DFT results

LiSrSb (Pnma), (210) surface | r2SCAN+rVV10 | E_vac − E_VBM 4.02 eV
Zn2SnGeN4 (Pc), (010) surface | r2SCAN+rVV10 | E_vac − E_VBM 5.65 eV